Calculated properties

Formula; Symmetry; Functional; Result
Al4CON2; No. 31; G0W0 from r2SCAN; "computed least direct gap by G0W0 with spin-orbit coupling 5.58 eV; computed excess of the least direct gap over the band gap by G0W0 with spin-orbit coupling 0.34 eV"
Pd3CaSi2; No. 12; isotropic Eliashberg theory in r2SCAN; superconducting temperature by isotropic Eliashberg theory in r2SCAN 0.0 K